DFT results

InGaZnO4 (amorphous, quench rate = 270 K/ps), O atom (bonded to 2 In and 1 Ga; 3.15 Å from the defect) at an O vacancy (charge 0; the missing O was bonded to 2 In, 1 Ga and 1 Zn; nearest metals Zn at 1.8 Å, In at 1.9 Å, In at 2.7 Å, Ga at 3.3 Å and Ga at 3.5 Å)
functional: r2SCAN
remark: not checked against measurements; a learned potential made the glass; includes a lasting rearrangement of the glass; with the core hole its sign may differ
initial-state O 1s binding-energy shift (relative to its element's mean in the defect-free film): -0.15 eV
initial-state O 1s binding-energy shift (relative to the same atom without the defect): 0.04 eV